Computed values

amorphous indium gallium zinc oxide with an atomic ratio of In:Ga:Zn = 10:1:1, O atom (bonded to 3 In at 2.07 to 2.12 Å) (the higher in coupling of 2 such), pristine, quenched model 6 by r²SCAN with semicore states (remark: such values missed their lab check; a learned potential made the glass) => quadrupole coupling C_Q of ¹⁷O 2.44 MHz
Ga-Zn-O in the amorphous phase (Ga:Zn at. ratio 1:1), O atom (bonded to 2 Ga and 1 Zn; 2.70 Å from the defect) at an O vacancy (charge 0; the missing O was bonded to 2 Ga and 1 Zn; nearest metals Zn at 1.4 Å, Ga at 1.7 Å, Ga at 3.0 Å, Ga at 3.1 Å and Ga at 3.4 Å) by HSE06 on r²SCAN geometries (remark: such values missed their lab check; a learned potential made the glass) => quadrupole coupling C_Q of ¹⁷O 4.65 MHz
amorphous indium gallium zinc oxide with an atomic ratio of In:Ga:Zn = 1:2:1, O atom (bonded to 1 In, 1 Ga and 1 Zn; 3.13 Å from the defect) at an O vacancy holding two H (charge +2; as one H on metal and a hydroxyl; the missing O was bonded to 2 In, 1 Ga and 1 Zn; nearest metals Zn at 2.0 Å, In at 2.2 Å, In at 2.3 Å, Ga at 2.5 Å and In at 3.4 Å) by r2SCAN (remark: such values missed their lab check; a learned potential made the glass) => quadrupole coupling C_Q of ¹⁷O 2.78 MHz, field-gradient asymmetry η 0.07
Ga-Zn-O in the amorphous phase (Ga:Zn at. ratio 2:1), O atom (bonded to 1 Ga and 2 Zn; 2.90 Å from the defect) at interstitial H (charge -1; as a hydroxyl; nearest metals Ga at 2.5 Å, Zn at 2.5 Å, Zn at 2.5 Å, Zn at 2.6 Å and Ga at 2.7 Å) by HSE06 on r²SCAN geometries (remark: such values missed their lab check; a learned potential made the glass; metals trap two of the electrons; includes a lasting rearrangement of the glass) => quadrupole coupling C_Q of ¹⁷O 4.17 MHz
In-Ga-O in the amorphous phase (In:Ga at. ratio 3:1), O atom (bonded to 3 In; 3.06 Å from the defect) at an O vacancy holding one H (charge +1; as H on metal; the missing O was bonded to 3 In and 1 Ga; nearest metals In at 2.1 Å, Ga at 2.2 Å, In at 2.2 Å, In at 2.5 Å and In at 3.4 Å) by LAK on r²SCAN geometries (remark: such values missed their lab check; a learned potential made the glass) => quadrupole coupling C_Q of ¹⁷O 4.16 MHz
amorphous indium gallium zinc oxide with an atomic ratio of In:Ga:Zn = 2:1:2, O atom (bonded to 3 In and 1 Zn; 3.42 Å from the defect) at an O vacancy (charge +2; the missing O was bonded to 2 In and 1 Ga; nearest metals Ga at 2.0 Å, In at 2.2 Å, In at 2.5 Å, Ga at 3.3 Å and Zn at 3.6 Å) by LAK on r²SCAN geometries (remark: such values missed their lab check; a learned potential made the glass; includes a lasting rearrangement of the glass) => quadrupole coupling C_Q of ¹⁷O 1.20 MHz
In-Zn-O in the amorphous phase (In:Zn at. ratio 1:2), O atom (bonded to 1 In and 3 Zn; to 1 In and 4 Zn without the defect; 2.95 Å from the defect) at interstitial H (charge -1; as a hydroxyl; nearest metals Zn at 2.7 Å, In at 2.7 Å, Zn at 2.8 Å, Zn at 3.1 Å and Zn at 3.1 Å) by HSE06 on r²SCAN geometries (remark: such values missed their lab check; a learned potential made the glass; it may ionize in a larger cell; metals trap two of the electrons, and in HSE06 such forms are almost never as stable as charge +1; includes a lasting rearrangement of the glass) => quadrupole coupling C_Q of ¹⁷O 3.43 MHz
amorphous In-Zn oxide (In:Zn = 5:1), O atom (bonded to 3 In and 1 Zn; 3.15 Å from the defect) at an O vacancy (charge +2; the missing O was bonded to 1 In and 2 Zn; nearest metals In at 2.2 Å, Zn at 2.3 Å, Zn at 2.5 Å, In at 3.2 Å and In at 3.7 Å) by LAK on r²SCAN geometries (remark: such values missed their lab check; a learned potential made the glass) => quadrupole coupling C_Q of ¹⁷O 1.59 MHz
low-density amorphous structure of InGaZnO4 at 5.53 grams per cubic centimetre, O atom (bonded to 1 In, 1 Ga and 1 Zn; 3.83 Å from the defect) at interstitial H (charge +1; as a hydroxyl; nearest metals In at 2.5 Å, In at 2.6 Å, Ga at 2.9 Å, In at 3.2 Å and In at 3.5 Å) by r2SCAN (remark: such values missed their lab check; a learned potential made the glass) => quadrupole coupling C_Q of ¹⁷O 5.67 MHz, field-gradient asymmetry η 0.18
amorphous indium gallium zinc oxide with an atomic ratio of In:Ga:Zn = 2:1:3, O atom (bonded to 4 In; 2.70 Å from the defect) at an O vacancy holding two H (charge 0; as two H on metals; the missing O was bonded to 2 In and 2 Zn; nearest metals In at 2.2 Å, In at 2.2 Å, Zn at 2.4 Å, Zn at 3.1 Å and Zn at 3.1 Å) by r2SCAN (remark: such values missed their lab check; a learned potential made the glass) => quadrupole coupling C_Q of ¹⁷O 2.49 MHz, field-gradient asymmetry η 0.68
amorphous indium gallium zinc oxide with an atomic ratio of In:Ga:Zn = 1:4:1, O atom (bonded to 3 Ga and 1 Zn; 2.94 Å from the defect) at an O vacancy holding one H (charge +1; as H on metal; the missing O was bonded to 2 Ga; nearest metals Ga at 1.8 Å, Ga at 2.4 Å, Zn at 2.7 Å, Ga at 2.9 Å and Zn at 3.0 Å) by HSE06 on r²SCAN geometries (remark: such values missed their lab check; a learned potential made the glass) => quadrupole coupling C_Q of ¹⁷O -2.97 MHz
amorphous In2O3, O atom (bonded to 3 In; 3.49 Å from the defect) at interstitial H (charge +1; as a hydroxyl; nearest metals In at 2.7 Å, In at 2.7 Å, In at 2.7 Å, In at 3.2 Å and In at 3.8 Å) by LAK on r²SCAN geometries (remark: such values missed their lab check; a learned potential made the glass; the structure isn't a minimum in HSE06) => quadrupole coupling C_Q of ¹⁷O 5.90 MHz
amorphous In-Ga-Zn oxide (In:Ga:Zn = 1:1:4), O atom (bonded to 1 In and 2 Zn; 3.33 Å from the defect) at an O vacancy (charge 0; the missing O was bonded to 1 In and 2 Zn; nearest metals Zn at 1.6 Å, Zn at 1.7 Å, In at 1.8 Å, Zn at 2.8 Å and In at 3.0 Å) by HSE06 on r²SCAN geometries (remark: such values missed their lab check; a learned potential made the glass; the sign means little, as η is near 1) => quadrupole coupling C_Q of ¹⁷O -3.60 MHz
amorphous Ga2O3, O atom (bonded to 3 Ga; 2.95 Å from the defect) at interstitial H (charge -1; as H on metal; nearest metals Ga at 1.6 Å, Ga at 2.0 Å, Ga at 3.1 Å, Ga at 3.6 Å and Ga at 3.6 Å) by LAK on r²SCAN geometries (remark: such values missed their lab check; a learned potential made the glass; usually not the lowest form at this charge) => quadrupole coupling C_Q of ¹⁷O 4.71 MHz
amorphous In-Ga-Zn oxide (In:Ga:Zn = 5:1:6), O atom (bonded to 1 In, 1 Ga and 2 Zn; 3.38 Å from the defect) at an O vacancy (charge +2; the missing O was bonded to 4 Zn; nearest metals Zn at 2.0 Å, Zn at 2.1 Å, Zn at 2.1 Å, Zn at 2.3 Å and Ga at 3.3 Å) by r2SCAN (remark: such values missed their lab check; a learned potential made the glass; the sign means little, as η is near 1) => quadrupole coupling C_Q of ¹⁷O 1.32 MHz, field-gradient asymmetry η 0.93
amorphous In-Zn oxide (In:Zn = 2:1), O atom (bonded to 2 In and 2 Zn; 3.62 Å from the defect) at interstitial H (charge +1; as a hydroxyl; nearest metals In at 2.6 Å, In at 2.6 Å, In at 2.7 Å, Zn at 2.8 Å and Zn at 2.9 Å) by r2SCAN (remark: such values missed their lab check; a learned potential made the glass) => quadrupole coupling C_Q of ¹⁷O 2.19 MHz, field-gradient asymmetry η 0.33